Compound  Space group  System  Method  Result
MoSe2  -  sheet, parallel-stacked bilayer, Se on top of Se  LDA  bilayer E_bind per unit area 0.085 J m-2
W4GeSi7  Imm2  -  SevenNet-l3i5 (machine-learned potential)  mean atomic volume 13.9 A^3/atom
Sn2Ge2Se2TeS  Pm  superlattice, 2/2 stacking  LDA  hole eff. mass (directional harmonic avg.) 0.503 m_0
Li2MgAg  Pmma  superlattice, 2/2 stacking  PBE  bulk modulus B 32 GPa